Q: What does LDA (VWN) give for HfZrPt12Ag2 (space group #139) (remark: doubtful: it includes the strain energy of another functional's geometry)?
A: The mixing enthalpy with respect to Cmmm HfPt6Ag and Cmmm ZrPt6Ag is 0.066 meV/atom.